Calculated properties

formula & symmetry & case & theory & remark & result \\
\hline
In2Te & P-3m1 & neutral In self-interstitial (In_i), In-rich environment, 54 atoms per supercell & r²SCAN+SOC & doubtful: it includes the strain energy of another functional's geometry & defect formation enthalpy ΔH_f 1.09 eV \\
EuZnCuGa2 & I2_12_12_1 & - & PET-OMat-S (machine-learned potential) & - & mean atomic volume 19.1 Å^3/atom \\
BaSr2AlO & P4/mmm & - & HSE06 & doubtful: the cell and its end members may not have kept one structure & energy relative to the composition-weighted average of Ba3AlO and Sr3AlO in their Pm-3m forms 16.54 meV atom⁻¹ \\
BaCrNiAs2 & I-4m2 & - & PBEsol & - & DOS near E_F (about ±0.4 eV) 0.586 states/eV per atom; spin polarization near the Fermi level 29.87 %; maximum local spin moment 2.064 μ_B \\
TiTa2 & I4/mmm & Hf at the Ta position (Hf_Ta), sublattice concentration 1/18 & OFR2 & - & DOS near E_F (about ±0.4 eV) 1.566 states/eV per atom \\
CaAgAsO4 & Cmcm & Si substituting for As, 1 in 4 & optPBE-vdW & - & calculated largest spacing between adjacent energy levels near the Fermi level 1.641 eV; calculated highest occupied to lowest unoccupied eigenvalue gap 0.000 eV \\
CoGa2 & Cmcm & (0 0 1)-oriented surface, t_film = 12.1 Å & vdW-DF & - & WF 4.11 eV \\
Sc2SiSe & Cmcm & (0 1 0)-oriented surface, t_film = 10.4 Å & PBEsol & - & calculated electronic band gap 0.00 eV \\
Sc3NiGa2Al3 & P31m & - & HSE06 & - & DOS near E_F (about ±0.4 eV) 0.224 states/eV per atom \\
y-Y2Si2O7 & - & Sn at the Y position (Sn_Y), sublattice concentration 1/8 & HSE06 & - & lattice parameter a 5.041 angstrom; lattice constant b 8.070 angstrom; cell length c 7.345 angstrom; average distance from the impurity site to the 7 nearest atoms 2.389 angstrom; change in average atomic volume -0.131 % \\
In2PSb & P1 & neutral antisite In on the Sb sublattice (In_Sb) (site 1 of 2), 32-atom simulation cell, with respect to the elemental phases & r²SCAN+D3(BJ)-ATM & - & defect formation enthalpy ΔH_f 1.56 eV \\
HfZr2SnS8 & P3m1 & - & r²SCAN+D3(BJ) & - & lattice parameter a 3.657 angstrom; cell length c 23.51 angstrom \\